Within r2SCAN-D4/SMD//B3LYP-D4, the aqueous cleavage of the Si-H bond of SiH(CH3)2-H (a cluster model of hydrogen-rich SiC or SiCO) by F⁻ (3 further explicit waters, etchant at 1 mol/L, associative path) (remark: this method missed its lab check; the change with temperature is unreliable) is found to have a log10 of the Eyring rate per bond in s⁻¹ (80 °C, 1 mol/L of etchant) of -1.3.
the reaction cyclo[CH(SiI2)CHCHCHCH]* → (Cp)* + SiI2* on Si/Ti-terminated C54-TiSi2(131) (axes a < b < c) was studied in harmonic transition-state theory on r2SCAN+rVV10//rev-vdW-DF2 (remark: the same calculation in rev-vdW-DF2 missed its lab check on barriers), where its log10 of the forward rate constant in s⁻¹ (200 °C) equals 5.2, its log10 of the forward rate constant in s⁻¹ (300 °C) equals 6.6, its log10 of the forward rate constant in s⁻¹ (400 °C) equals 7.7 and its log10 of the backward rate constant in s⁻¹ (300 °C, per site at unit coverages) equals 0.6.
Within harmonic transition-state theory on rev-vdW-DF2, the elementary step CCCC(CF)O* → CCCC(C)O* + F* on the Al/Cu-terminated η2-CuAl(001) surface, with cell axes ordered b < c < a (remark: this method missed its lab check on barriers; the surface itself rearranges) is found to have a log10 of the forward rate constant in s⁻¹ (200 °C) of 9.5, a log10 of the forward rate constant in s⁻¹ (300 °C) of 10.2, a log10 of the forward rate constant in s⁻¹ (400 °C) of 10.7 and a log10 of the backward rate constant in s⁻¹ (300 °C, per site at unit coverages) of -9.1.
Within detailed balance with unit sticking on rev-vdW-DF2, SiH3OCH(CH3)2* on Si/Ti-terminated Ti5Si3(0001) (remark: this method missed its lab check on binding energies; the program warned about an electronic state) is found to have a log10 of the desorption rate constant in s⁻¹ (200 °C) of -12.4, a log10 of the desorption rate constant in s⁻¹ (300 °C) of -6.9 and a log10 of the desorption rate constant in s⁻¹ (400 °C) of -3.1.
Ag on Hf's site in HfZrO4 in P-1 (an ordered alloy) was studied in DD-RSH-CAM, where its zero phonon line (hole capture at charge -3) equals 3.38 eV, its relaxation energy (hole capture at charge -3) equals 1.18 eV, its mean phonon energy (hole capture at charge -3) equals 60 meV, its lower bound on the Huang Rhys factor (hole capture at charge -3) equals 19.7, its classical barrier to nonradiative capture (hole capture at charge -3) equals 1.01 eV and its emission peak if radiative (hole capture at charge -3) equals 2.19 eV.
Within HSE06 on r2SCAN geometries, an In atom (with a share of the trapped electrons; neighbours O at 2.18, 2.18 and 2.21 Å; nearest metal Zn at 2.76 Å; 2.22 Å from the defect) at an O vacancy (charge 0; the missing O was bonded to 1 In and 3 Zn; nearest metals Zn at 1.9 Å, In at 2.2 Å, Zn at 2.3 Å, Zn at 2.3 Å and In at 3.3 Å) in amorphous In-Zn oxide (In:Zn = 2:1) (remark: such values missed their lab check, which had only other elements; a learned potential made the glass; includes a lasting rearrangement of the glass) is found to have a quadrupole coupling C_Q of ¹¹⁵In of -259 MHz and a field-gradient asymmetry η of 0.70.
a single Ti adatom at a B step (with a triangular microfacet) of Co(0001) was studied in transition-state theory on RPBE (remark: the same calculation in r2SCAN+rVV10 missed its lab check on barriers; the search for paths was incomplete), where its rate per path of hopping along the step's foot (25 °C) equals 3.9e+10 s⁻¹ and its rate per path of hopping along the step's foot (100 °C) equals 8.5e+10 s⁻¹.
Within HISS, an interstitially incorporated O2 molecule in amorphous gallium-zinc oxide (Ga:Zn molar ratio of 1:1) (remark: a learned potential made the glass; not checked against measurements; it may sooner change its charge at most sites; a lower hop is often missed; one hop doesn't show how mobile it is) is found to have a standard deviation over sites beside voids of the lowest single-hop barrier (charge 0, O2 moves to another place) of 0.59 eV.
Within HSE06 + transition-state theory with a kT/h prefactor, Al2O3/Al0.25Ga0.75N(0001) interface with a nearby nitrogen vacancy (6.1 Å into the Al0.25Ga0.75N from interface 2, the N face, (000-1), of Al0.25Ga0.75N against Al2O3, total charge +1, reaction: the N vacancy + H2 → 2 H on its cations) (remark: one path at one site in one model; the H2 is bound to the site; more than one step, with one saddle converged; not checked against measurements) is found to have a log10 of the zero-point-corrected reverse rate per second (at 125 °C) of -11.0 and a log10 of the zero-point-corrected reverse rate per second (at 400 °C) of -1.0.
Within HSE06 on r2SCAN geometries, a Ga atom (bonded to 5 O at 1.83 to 2.04 Å) in amorphous In-Ga-Zn oxide (In:Ga:Zn = 2:3:1) (defect-free, quenched sample 5) (remark: such values missed their lab check; a learned potential made the glass) is found to have a quadrupole coupling C_Q of ⁷¹Ga of -13.8 MHz.
Within optB88-vdW//rev-vdW-DF2, the reaction Mo(CH2CHCH2)Cp(CO)2* + O* → Mo(cyclo[CCHCHCHCH])(CH2CHCH2)(CO)2* + OH* on Mo(110) precovered with 9.1 O per nm² (supercell area of 1.75 nm²) (remark: the same calculation in rev-vdW-DF2 missed its lab check on clean surfaces' barriers; the clean surface's cell may differ in width) is found to have an energy of the transition state less that on the clean surface, both relative to the gas of 2.59 eV.
Within DFT-r2SCAN, Ga_i diffusion in nickel disilicide in #225 (remark: not checked against measurements) is found to have a migration barrier (in all three dimensions) of 1.40 eV and a solution energy at the highest saddle (against bulk Ga) of 5.70 eV.
the reaction N2H4* → 2 NH2* on Ru(10-15) precovered with 1.2 dmbd per nm² (1.69 nm² cell, dmbd: 2,3-dimethylbutadiene) was studied in harmonic transition-state theory on optB88-vdW//rev-vdW-DF2 (remark: the same calculation in rev-vdW-DF2 missed its lab check on clean surfaces' barriers; any barrier to entering the layer is left out), where its log10 of the reaction probability per collision from the gas (300 °C, if the layer doesn't block it) equals 0.0.
Within PBEsol on HSE06 geometries, a Zn_Sn-V_O pair in cassiterite (tin dioxide) (charge +1, spin 1/2, about Cs symmetry, nucleus: Sn with 6 O at 2.06 to 2.08 Å, 4.82 Å from the atom with the most spin, mean of 2 alike) (remark: the isotropic part lacks core polarization) is found to have an isotropic ¹¹⁹Sn hyperfine coupling a of 23.1 MHz and an axial ¹¹⁹Sn hyperfine coupling b (A∥ = a + 2b) of -0.25 MHz.
Hf diffusing by the vacancy mechanism in zirconium in #194 (Zr-site substitutional–vacancy pair, vacancy also on the Zr site) was studied in RPBE on r2SCAN geometries (remark: not checked against measurements), where its migration barrier (within the (001) plane) equals 0.85 eV, its upper bound on the migration barrier (in all three dimensions) equals 0.93 eV, its top of the highest hop in which the guest moves (above the lowest guest-vacancy pair) equals 0.85 eV and its solute-vacancy binding energy (positive if they attract) equals 0.01 eV.
Within r2SCAN on r2SCAN+rVV10 geometries, an N atom (bonded to N) of intact adsorbed N2O on bare monoclinic ZrO2(-111) (coverage 0.75 per nm²) is found to have a Bader charge of N (ground state) of 0.48 e.
Within B3LYP-D4/C-PCM, transition state 2 in the aqueous-phase scission of the Si-O bond of SiF3-OSiH3, a cluster model of SiO2, by intact-O-O H2O2 (3 further explicit waters, etchant at 1 mol/L, associative path; at this point: H transfer) is found to have a Si-O distance (bond to the leaving group) of 1.639 Å and a magnitude of the imaginary frequency of 502 cm-1.
Hf(NH3)Cl adsorbed on Hf/N-terminated HfN(100) was studied in rev-vdW-DF2, where its shortest bond from adsorbate Hf to surface N equals 2.11 Å, its shortest bond from adsorbate Hf to surface Hf equals 3.09 Å, its shortest bond from adsorbate Cl to surface Hf equals 2.69 Å, its Hf-Cl bond length within the adsorbate equals 2.50 Å, its Hf-N bond length within the adsorbate equals 2.36 Å and its N-H bond length within the adsorbate equals 1.03 Å.
A Nb_Hf-S_O pair in baddeleyite-type hafnium oxide (charge -1, spin 1, on the O site with 3 Hf at a mean 2.08 Å, about C1 symmetry, nucleus: Hf with 6 O at 2.03 to 2.26 Å and 1 S at 2.53 Å, 3.48 Å from the atom with the most spin) was studied in r2SCAN on HSE06 geometries (remark: hardly checked against measurements for such a metal; the isotropic part lacks core polarization), where its isotropic ¹⁷⁷Hf hyperfine coupling a equals 14.1 MHz and its axial ¹⁷⁷Hf hyperfine coupling b (A∥ = a + 2b) equals 0.41 MHz.
An In atom (bonded to 6 O at 2.06 to 2.47 Å) in amorphous In-Ga oxide (In:Ga = 3:1) (defect-free, quenched sample 7) was studied in DFT-r2SCAN (remark: such values missed their lab check, which had only other elements; a learned potential made the glass), where its quadrupole coupling C_Q of ¹¹⁵In equals 330 MHz and its field-gradient asymmetry η equals 0.22.
Within PBEsol ΔSCF on r2SCAN geometries, a Ti atom (bonded to 4 N at 1.94 to 2.14 Å and 1 O at 2.23 Å; 2.8 Å from the defect's centre; in the electrode's outer plane) at Al on N's site (2.0 Å into the amorphous SiO2 from the electrode's outer plane) in a stack of metal-insulator-metal stack (amorphous SiO2, TiN(001) electrodes, O excess of 1.7 atoms/nm²) (remark: atoms' shifts narrowly missed their lab check; one small model of the interface; atoms move off their sites) is found to have a core-level Ti 2p binding-energy shift (relative to the same atom without the defect) of -0.86 eV, an initial-state part of the Ti 2p shift (relative to the same atom without the defect) of -0.82 eV and a final-state (screening) part of the Ti 2p shift (relative to the same atom without the defect) of -0.04 eV.
The etch step *AlBr2 + *Br → AlBr3(g) (the Al is an adatom, and takes Br from the terrace) on RuAl(110) with 1.0 Br per nm² on its terrace (1.00 nm² cell) was studied in RPBE//r2SCAN+rVV10 (remark: not checked against measurements; its electronic state is in doubt; r2SCAN+rVV10's magnetism here may be an artefact; the initial surface has a lower form), where its reaction energy (to the separated products) equals 1.64 eV and its reaction energy (to the adsorbed product in its lowest form found) equals 0.15 eV.
An O atom (bonded to 3 In and 1 Zn; 3.62 Å from the defect) at an O vacancy (charge +2; the missing O was bonded to 2 In and 2 Zn; nearest metals Zn at 1.9 Å, In at 1.9 Å, Zn at 2.0 Å, In at 2.5 Å and Zn at 3.0 Å) in amorphous In-Zn oxide (In:Zn = 1:2) was studied in LAK on r2SCAN geometries (remark: such values missed their lab check; a learned potential made the glass), where its quadrupole coupling C_Q of ¹⁷O equals 2.55 MHz.
Within DFT-HSE06, a Ca_Al-Ti_Al pair in 2H-aluminum nitride (charge -1, spin 1/2, about Cs symmetry, nucleus: Al with 4 N at 1.86 to 1.90 Å, 3.12 Å from the atom with the most spin, mean of 2 alike) is found to have a quadrupole coupling eQVzz/h of ²⁷Al of -2.61 MHz, a field-gradient asymmetry η of 0.57, a net spin on the atom (in its Voronoi cell) of 0.007 electrons, a net s spin on the atom (in its PAW sphere) of 0.001 electrons, a net p spin on the atom (in its PAW sphere) of 0.002 electrons and a net d spin on the atom (in its PAW sphere) of 0.001 electrons.
Within PBEsol on HSE06 geometries, a Cd_Ga-F_i pair in wurtzite gallium nitride in #186 (charge -1, spin 1/2, about C1 symmetry, nucleus: Ga with 4 N at 1.93 to 1.95 Å, 4.54 Å from the atom with the most spin) is found to have a quadrupole coupling eQVzz/h of ⁶⁹Ga of -4.69 MHz and a net spin on the atom (in its Voronoi cell) of 0.008 electrons.
a single In_Al defect 2.9 Å beneath the Al-terminated NiAl(100) surface was studied in rev-vdW-DF2 (remark: this method missed its lab check on pure metals), where its segregation energy (from the like site 5.7 Å deep, negative if this site is favored) equals -0.19 eV.
Within DFT-HSE06, vanadium incorporated on the Ga sublattice in gallium antimonide-I (remark: an unsure finite-size correction; this method missed its lab check on levels) is found to have an emission width at 300 K (hole capture at charge -1) of 0.22 eV.
An In atom (in C2H6InO; bonded to O and C, and to 2 O of the surface) of the adsorbed product of the step O-InMe2* + H2O2 → O-InMe(OMe)* + H2O (earlier: InMe3 binds at O-H and loses Me as CH4) on In2O3(111) (bixbyite, hydroxylated, bridging OH: 3.4 nm⁻²) (adsorbed at an areal density of 0.56/nm²) was studied in PBEsol ΔSCF on r2SCAN+rVV10 geometries (remark: its lab check passed, but had no case like this; the product may have lower forms), where its core-level In 3d5/2 binding-energy shift (relative to the substrate's own line) equals 0.99 eV.
The reaction O-H* + HfCp(NMe2)3 → O-Hf(C5H5)(NMe2)2* + HNMe2 (first ligand exchange) on hydroxylated hexagonal La2O3(0001), with 10.0 OH per nm² (cell area 1.20 nm²) was studied in r2SCAN+rVV10, where its length of the new Hf-O bond in the product equals 1.92 Å.
gaseous ZnMe(tBu) (name: (tert-butyl)(methyl)zinc) was studied in G0W0@ωB97X-D3(BJ)//ωB97X-D3(BJ) (remark: not checked against measurements), where its binding energy of occupied level 8 (counted from the highest, with levels of like energy grouped) equals 15.2 eV, its binding energy of occupied level 9 (counted from the highest, with levels of like energy grouped) equals 16.1 eV, its binding energy of occupied level 10 (counted from the highest, with levels of like energy grouped) equals 16.5 eV, its binding energy of occupied level 11 (counted from the highest, with levels of like energy grouped) equals 17.9 eV, its binding energy of occupied level 12 (counted from the highest, with levels of like energy grouped) equals 21.6 eV and its binding energy of occupied level 13 (counted from the highest, with levels of like energy grouped) equals 22.0 eV.
Within PBEsol on rescaled r2SCAN geometries, a freestanding (101) thin film (t = 1.12 nm) of copper dialuminide in #140 (18 atomic layers thick, terminated on each side by Al 0.34 Å above the next Cu plane before relaxation, ordered top-side H adsorption at 4.3×10¹⁴ atoms/cm², [1-1-1] transport at 300 K) (remark: not checked against measurements; for the clean film: partly reconstructed from the ideal cut) is found to have a ratio to the clean film's ballistic conductance (along the same crystal direction) of 0.912.
Within rev-vdW-DF2, MoOI3 on the Mo/Si-terminated (110) surface of tetragonal MoSi2 is found to have a zero-point energy change on adsorption of 0.02 eV, a net Bader charge on the adsorbate of -1.02 e, a work function change on adsorption (one adsorbate per 1.25 nm²) of 0.21 eV and a highest harmonic wavenumber of the adsorbate of 669 cm-1.